{"formula": "bare Cu(111) surface", "case": "Cl atom (bonded to 3 Cu of the surface) of reacted SiCl4 (split into Cl3Si (on Cu) and Cl (on Cu)), coverage 1.14 × 10¹⁴ cm⁻²", "xc": "r²SCAN+rVV10", "remark": "other products may be lower", "shortest adsorbate–surface Cl–Cu distance [Å]": 2.35, "d_max(Cl–Cu_surf) [Å]": 2.37, "height relative to the topmost heavy atom of the surface before adsorption [Å]": 1.9}